Computed values

* B diffusion along the coincidence interface of Rh(111) with Ta-terminated WC-type TaN(0001), matched at 16:13 surface cells, rotated by 13.9°, TaN strained by 1.5% and 1.5%: PBEsol (remark: the same calculation in r2SCAN missed its lab check; an idealized interface) segregation energy relative to the most stable site in bulk Rh (negative = favourable) -0.29 eV
* 4H-SiC (P6<sub>3</sub>mc), Be–Ti defect pair (BeSi–TiSi), 4H polytype, charge 0, spin 1, on the hexagonal site of Si and the quasi-cubic site of Si, about Cs symmetry, nucleus: Si with 4 C at 1.87 to 1.90 Å, 1.87 Å from the atom with the most spin, mean of 2 alike: r2SCAN on HSE06 geometries atomic spin population (Voronoi partitioning) 0.007 electrons
* monoclinic ZrO<sub>2</sub>, Cl–N defect pair (ClO–NO), charge +3, spin 1/2, on the O site with 3 Zr at a mean 2.09 Å and the O site with 3 Zr at a mean 2.09 Å, about C1 symmetry, nucleus: O with 1 N at 1.37 Å and 3 Zr at 2.26 to 2.29 Å, 1.37 Å from the atom with the most spin: r2SCAN on HSE06 geometries ¹⁷O quadrupole coupling constant -11.1 MHz, atomic spin population (Voronoi partitioning) 0.134 electrons
* IrF<sub>6</sub>* + Si* → IrF<sub>5</sub>* + SiF* step on the (100) surface of Ir: harmonic transition-state theory on r2SCAN+rVV10//rev-vdW-DF2 (remark: the same calculation in rev-vdW-DF2 missed its lab check on barriers; the path may rise further; only an estimate, as no saddle converged) 200 °C forward rate constant per site at unit coverages, log10(k/s⁻¹) 11.0, 300 °C forward rate constant per site at unit coverages, log10(k/s⁻¹) 11.2, 400 °C forward rate constant per site at unit coverages, log10(k/s⁻¹) 11.3, log10 of the reverse rate coefficient in s⁻¹ per surface site at 300 °C, for unit coverages of the reacting species -18.3
* a-InGaZnO (In:Ga:Zn = 3:2:1), Zn atom (neighbours O at 2.00, 2.05, 2.06 and 2.07 Å; H at 1.71 Å; nearest metal In at 3.08 Å; 1.71 Å from the defect) at an O vacancy with one H 2.9 Å away (charge -1; as H on metal; the missing O was bonded to 1 In, 1 Ga and 2 Zn; the metals nearest to the vacant site are Ga at 1.7 Å, In at 1.9 Å, Zn at 2.2 Å, Zn at 2.3 Å and In at 3.6 Å): HSE06 ΔSCF on r2SCAN geometries (remark: not checked against measurements; a learned potential made the glass; it may ionize in a larger cell; metals trap two of the electrons, and in HSE06 such forms are almost never as stable as charge +1; without the cell's charged background, about 0.2 eV higher per unit of positive charge) Zn 2p chemical shift in binding energy, referenced to the average of all Zn sites in the defect-free film -0.42 eV
* single Ta atom adsorbed on the Cu(111) surface at a biaxial tensile strain of 3%: r2SCAN+rVV10 d<sub>TS</sub>(ad–Cu), shortest, lowest-barrier hop 2.43 angstrom, transition-state height above the clean surface's topmost atom, for the lowest-barrier hop 1.81 angstrom, Bader charge at the transition state of the lowest-barrier hop 0.62 e, adatom local spin magnetic moment, magnitude, by Hirshfeld analysis at the saddle of the minimum-barrier hop 2.07 μ_B
* a-InGaZnO (In:Ga:Zn = 1:4:1), O atom (bonded to 1 In and 2 Ga at 1.86 to 2.19 Å), sample 7, generated by quenching, no defect introduced: r2SCAN with semicore states (remark: such values missed their lab check; a learned potential made the glass) C_Q(¹⁷O) -2.64 MHz
* h-BN (P6<sub>3</sub>/mmc), Mg–Mg defect pair (MgB–MgB), at the measured lattice, charge -2, atom: N with 2 B at 1.41 to 1.54 Å and 2 Mg at 1.95 to 2.00 Å, part of the defect: r2SCAN net Bader charge on N in the ground state -2.23 e, defect-induced change in the Bader charge on nitrogen -0.01 e